First-principles data

VBi6P4 [P63mc] | PBE | magnetic moment 0.00 μB/atom
MgFeO2 [P4/mmm] | PBEsol | magnetic moment 0.72 μB/atom
CrFeO3 [R-3], -2.4% uniaxial strain along [0001] | PBE | magnetic moment 0.40 μB/atom
KLaCr2O6 [P4/mmm] | WC | magnetic moment 0.40 μB/atom
Sr$_3$Ir$_2$MnO$_9$ [P6$_3$mc] | PBE+U | magnetic moment 0.00 μB/atom
NiPSe3 [R-3] | rev-vdW-DF2 (remark: not the ground state) | magnetic moment 0.15 μB/atom
CsCl-type GdCd, lattice fixed to that of CaCd | PBE | magnetic moment 3.78 μB/atom
W$_2$CoAl$_5$ [P4/mmm] | PW91 | magnetic moment 0.20 μB/atom
MnTe$_2$ [Pa$\bar{3}$], +3% (110) biaxial strain | revPBE | magnetic moment 1.12 μB/atom
Cr3Mn3Ag4O12 [F222] | r2SCAN | magnetic moment 0.96 μB/atom
Pt2NiCu3 [P-3m1], -1% biaxial strain in the (0001) plane | PBE | magnetic moment 0.13 μB/atom
MgZn4CuO6 [P3m1] | RPBE | magnetic moment 0.04 μB/atom
Re2SeTe3 [P3m1] | r2SCAN+rVV10 | magnetic moment 0.30 μB/atom
NiCoPt2 [Cmmm], +2% biaxial strain in the (010) plane, other dimensions held | PBEsol | magnetic moment 0.86 μB/atom
Cu2CdSnO4 [P-3m1], at 16 GPa | PBEsol (remark: doubtful) | magnetic moment 0.06 μB/atom
SmZnSi [P4/nmm], -4.5% uniaxial deformation along [100], cell otherwise fixed | PBE | magnetic moment 2.01 μB/atom